Formula & Symmetry & System & Functional & Result & experiment \\
\hline
CuAl2-type FeSn$_{2}$ & - & -2.4% (001) biaxial strain, out-of-plane dimension fixed & WC & DOS near E$_{F}$ (about ±0.2 eV) 0.507 states/eV per atom; spin polarization P close to the Fermi level -33.25 %; highest spin magnetic moment among all atomic sites 1.465 μB; strain energy 16.65 meV per atom; average in-plane stress (tensile positive) -6.564 GPa & unstrained FeSn2 (C16 (CuAl2 type), I4/mcm): ordered moment 1.64 μB (for Fe, 5 K) \\
RuNi$_{2}$Pt$_{2}$Pd & I4mm, #107 & - & DFT (PBEsol) & V/N 13.2 A^3/atom & - \\